Computed values

crystal	symmetry	method	formation energy from the elements [eV atom⁻¹]	experimental value
Be2NiO3	No. 131	DFT-r2SCAN	-2.3	-
Ba6In2KO6	No. 139	DFT-PBEsol	-2.1	-
O11Ti3V2	No. 15	r2SCAN+U	-2.8	-
Cu3PSSe3	No. 8	DFT-HSE06	-0.3	-
Ga2HgP4Si	No. 31	DFT-HSE06	-0.3	-
S2W	No. 190	r2SCAN+rVV10	-0.9	S2W (P63/mmc): formation enthalpy = -259.41 kJ/mol (298 K)
CoZn3	No. 139	DFT-r2SCAN	0.0	-
AgCa2Ni2O12V3	No. 14	r2SCAN+U	-2.3	-